r²SCAN+rVV10 run on clean Si(001)-(2×1) capped with a single atomic layer of Ge, reaction BH3(g) → BH2* + H* (dissociative adsorption) at the two atoms of one dimer (bare Ge and bare Ge), surface supercell of 2.36 nm² finished: transition-state interatomic distance of the B–Ge bond made in the reaction = 2.02 Å, transition-state interatomic distance of the H–Ge bond made in the reaction = 1.58 Å, TS bond length of the B–H bond that is cleaved = 1.92 Å, lower bound on the magnitude of the imaginary frequency at the transition state = 369 cm⁻¹